{"compound": "monoclinic hafnium oxide", "system": "W_Hf-Hᵢ complex, charge 0, spin 1/2, about C1 symmetry, nucleus: O with 1 H at 2.07 Å, 3 Hf at 2.09 to 2.26 Å and 1 W at 2.13 Å, 2.13 Å from the atom with the most spin", "method": "DFT-HSE06", "site-projected net spin of p character (PAW sphere) [electrons]": 0.005}
{"compound": "a-In–Ga–Zn–O with cation ratio In:Ga:Zn = 5:1:6", "system": "random atom, undefected", "method": "HSE06 ΔSCF on r2SCAN geometries", "remark": "not checked against measurements; a learned potential made the glass", "site-averaged Zn 2p CLS (14 sites, site BE minus mean Zn BE in the defect-free film) [eV]": -0.03, "XPS binding-energy shift of Zn 2p from the zinc average in the defect-free film (lowest value among 14 sites) [eV]": -0.37, "shift in Zn 2p core-electron binding energy (ΔCEBE) from the Zn average of the film without defects, maximum of 14 sites [eV]": 0.58, "1σ width of the Zn 2p core-level shift (CLS) distribution for 14 sites [eV]": 0.27, "site-averaged Zn 2p CLS in 4-fold oxygen coordination (10 sites, site BE minus mean Zn BE in the defect-free film) [eV]": 0.02, "site-averaged Zn 2p CLS in 5-fold oxygen coordination (4 sites, site BE minus mean Zn BE in the defect-free film) [eV]": -0.14}
{"compound": "missing O atom with added F near the Al₂O₃-on-In-terminated-InAs(001) interface", "system": "0.4 Å into the amorphous Al2O3 from interface 1, the upper cation-terminated (001) face of InAs against Al2O3", "method": "DFT-HSE06", "remark": "one site in one model", "total spin magnetization in charge state -1 [μ_B]": 0.00, "shortest bond length of the F atom, to Al, charge state -1 [Å]": 1.701, "IAO atomic charge of F for the defect in charge state -1 [e]": -0.54}
{"compound": "interstitial O near the interface of amorphous Al2O3 on bixbyite In2O3(001)", "system": "0.4 Å into the amorphous Al2O3 from interface 2, bonded to 2 Al + 1 In at charge +2, bonded to 4 Al at charge -2", "method": "DFT-HSE06", "remark": "one site in one model; the defect moves or rebonds away from this site; its depth differs with its charge", "total spin magnetization in charge state -1 [μ_B]": 1, "shortest bond length of the O atom, to Al, charge state -1 [Å]": 1.800, "IAO atomic charge of O for the defect in charge state -1 [e]": -0.88, "maximum on-site spin moment from Hirshfeld partitioning, on O, charge state -1 [μ_B]": 0.79}
{"compound": "(101)-oriented α-cristobalite SiO₂ with a single-silanol surface concentration of 4.9 × 10¹⁴ cm⁻²", "system": "O atom (in Cl2HO3Si; bonded to 2 O) of the adsorbed product of the step O-SiHCl2* + O3 → O-SiCl2(OOOH)* (earlier: SiHCl3 binds at O-H and loses Cl as HCl), areal coverage of 0.61 per square nanometer", "method": "HSE06 ΔSCF on r2SCAN+rVV10 geometries", "remark": "its lab check passed, but had no case like this; the product may have lower forms; less sure, as electrons probably drifted into a level that the hole pulls down", "O 1s BE (vs. E_vac of the adsorbate-free surface, one-point calibration to experiment) [eV]": 541.28, "O 1s CLS relative to the substrate component [eV]": 3.33}
{"compound": "an O vacancy holding one H in amorphous In-Ge oxide (In:Ge = 5:1)", "system": "mean over 3 sites with 2 In + 1 Ge around the site", "method": "DFT-HSE06", "remark": "a learned potential made the glass; not checked against measurements; leaves out levels buried in the valence band; some of its traps are shallow in r2SCAN, and may ionise in a larger cell", "occupied defect Kohn–Sham eigenvalue relative to the CBM, charge -1 [eV]": -0.99}
{"compound": "gas-phase reaction Mn(CF3)(CO)5 → Mn(CF3)(CO)4 + CO", "method": "a collision-limit estimate on r2SCAN-D4//PBE0-D3(BJ)", "remark": "not checked against measurements", "upper bound on log10(k∞/s⁻¹) at 200 °C": 0.6, "upper bound on log10(k∞/s⁻¹) at 300 °C": 3.7, "upper bound on log10(k∞/s⁻¹) at 400 °C": 5.8}
{"compound": "unsaturated bond on a Ga atom bonded to three N atoms, close to the interface of Al₂SiO₅ on GaN(0001)", "system": "0.9 Å into the GaN from interface 1, the Ga face, (0001), of GaN against Al2SiO5, total charge 0, reaction: Ga-H → bare Ga + H on a nearby anion", "method": "RPBE + transition-state theory with a kT/h prefactor", "remark": "one path at one site in one model; not checked against measurements", "log10 of the ZPE-corrected forward rate constant in s⁻¹ at 125 °C": -10.4, "log10 of the ZPE-corrected forward rate constant in s⁻¹ at 400 °C": -0.6}
{"compound": "α-alumina", "system": "Re_Al defect, charge +2, spin 1, about C1 symmetry, nucleus: O with 3 Al at 1.91 to 2.10 Å and 1 Re at 1.99 Å, 1.99 Å from the atom with the most spin", "method": "DD-PBE0 on HSE06 geometries", "¹⁷O isotropic hyperfine coupling constant [MHz]": -1.96, "axial component of the ¹⁷O hyperfine tensor, (A∥ − A_iso)/2 [MHz]": -3.66, "¹⁷O CQ [MHz]": 3.42, "spin density integrated over the atom's Voronoi cell [electrons]": 0.048}
{"compound": "the fifth transition state in the aqueous cleavage of the Si-N bond of Si(OSiH3)2(NH2)-NHSiH3 (a cluster model of silicon oxynitride) by HF with H3PO4", "system": "3 further explicit waters, etchant at 1 mol/L, its parts already together, associative path; at this point: Si-O forms", "method": "ωB97M-V/SMD//B3LYP-D4", "Wiberg bond index (WBI) for the Si-N bond to the departing group": 0.48, "partial charge on the central Si from IAO population analysis [e]": 1.88, "leaving-nitrogen IAO charge [e]": -0.92, "bond order (Wiberg) of the nascent Si–O bond": 0.07}
{"compound": "polar orthorhombic (Pca21) Hf0.5Zr0.5O2 with Sn on 6.25% of the cation sites", "system": "(111) film at 0% biaxial strain, one quasi-random Hf15Zr15Sn2O64 cell, uniform polarization reversal with oxygen crossing the cation planes, through Pbcm", "method": "r2SCAN+rVV10", "remark": "not checked against measurements", "polarization switching barrier [meV per formula unit]": 151.4, "total energy change on polarization reversal with the dopant configuration frozen [meV per formula unit]": 0.6, "spontaneous polarization Ps (half the switched charge along c) [μC/cm²]": 69.0, "spontaneous polarization Ps perpendicular to the film plane [μC/cm²]": 40.2}
{"compound": "clean C54-TiSi₂(001)", "system": "surface Si atom (bonded to Si and 4 Ti, and to W of the adsorbate; 0.1 Å below the adsorbate-free surface's top heavy atom) beside reacted WCl5 (split into Cl4W (on Si and Ti) and Cl (on Ti)), areal coverage of 0.64 per square nanometer", "method": "RPBE ΔSCF on r2SCAN+rVV10 geometries", "remark": "its lab check passed, but had no case like this; the thin slab distorts; the surface is metastable, as it has a lower form; other products may be lower", "Si 2p3/2 core-level binding energy relative to EF (calibrated against one experimental peak) [eV]": 99.35, "Si 2p3/2 CLS relative to the substrate component [eV]": 0.28}
{"compound": "ordered In₀.₂₅Al₀.₇₅P", "space_group": "P-43m", "system": "Mo_In defect, chemically ordered alloy", "method": "DFT-r2SCAN", "Q_Bader(Mo), q = +1 [e]": 1.09, "Q_Bader(Mo), q = -1 [e]": 0.79}
{"compound": "the reaction CCHCHC* → CHCHC* + C* on Pt(111)", "method": "rev-vdW-DF2", "remark": "this method missed its lab check", "forward barrier Ea,fwd, referenced to the adsorbed reactant [eV]": 1.83}
{"compound": "am-Ga₂O₃", "system": "O atom (bonded to 3 Ga; 2.93 Å from the defect) at an O vacancy holding two H (charge +2; as one H on metal and a hydroxyl; the missing O was bonded to 3 Ga; nearest metals Ga at 1.8 Å, Ga at 1.8 Å, Ga at 2.3 Å, Ga at 2.9 Å and Ga at 3.3 Å)", "method": "DFT-r2SCAN", "remark": "not checked against measurements; a learned potential made the glass; without the cell's charged background, about 0.2 eV higher per unit of positive charge; with the core hole its sign may differ", "initial-state oxygen 1s core-electron binding energy minus its mean value in the film without defects [eV]": -0.04, "O 1s binding energy shift without final-state effects, relative to the same atom in the absence of the defect [eV]": 0.19}
{"compound": "lanthanum-doped HfO₂ in the polar Pca2_1 phase, La on 6.25% of cation sites with compensating V_O on 1.56% of O sites", "system": "biaxially strained (-1%) (001) film, single Hf₃₀La₂O₆₃ SQS, coherent polarization reversal, O-crossing path through Pbcm (cation planes traversed)", "method": "r2SCAN+rVV10", "mean anion displacement between the two polarization states, relative to the cations [Å]": 0.688, "effective anion charge averaged over the switching path [e]": -2.02}